According to PBEsol, LuAgZnP2 (space group P3m1) ([0001] axis strained uniaxially by -1%) has an average volume per atom of 18 Å³ per atom.
According to rev-vdW-DF2, MoReSTe3 (space group P3m1) has an average volume per atom of 23 Å³ per atom.
At the PBEsol level, SnSi7C8 (space group Cm) (-0.5% (001) biaxial strain) shows an average volume per atom of 11 Å³ per atom.
At the MACE-MPA-0 (machine-learned potential) level, Sr2Hf2SiCl5 (space group Immm) (-0.5% (010) biaxial strain) shows an average volume per atom of 24 Å³ per atom.